First-principles data

At the harmonic transition-state theory on r2SCAN+rVV10//rev-vdW-DF2 level, the reaction cyclo[CCCH2CH2CCHCH2CH2]* + O* → cyclo[CCCH2CH2CCCH2CH2]* + OH* on Ir(100) (remark: the same calculation in rev-vdW-DF2 missed its lab check on barriers) shows a 200 °C forward rate constant per site at unit coverages, log10(k/s⁻¹) of 0.9, a 300 °C forward rate constant per site at unit coverages, log10(k/s⁻¹) of 3.1, a 400 °C forward rate constant per site at unit coverages, log10(k/s⁻¹) of 4.6 and a log10 of the backward rate constant in site⁻¹ s⁻¹ at 300 °C and unit coverages of -1.6.
According to harmonic transition-state theory on rev-vdW-DF2, the reaction Pt(CH3)3(Cp)* → Pt(CH3)3* + (Cp)* on Si-terminated PtSi(011) (axes b < a < c) precovered with 5.7 I per nm² (lateral cell area: 1.58 nm²) (remark: this method missed its lab check on clean surfaces' barriers; the surface itself rearranges; the layer rearranges into a higher form than its reference, and a lower one may exist; may be too fast, as any rise to the separated fragments isn't counted) has a log10(k_1/s⁻¹), forward step, T = 200 °C of 0.1, a log10(k_1/s⁻¹), forward step, T = 300 °C of 2.1, a log10(k_1/s⁻¹), forward step, T = 400 °C of 3.5 and a base-10 logarithm of the reaction probability per incident gas molecule at 300 °C, if not blocked by the layer of -12.6.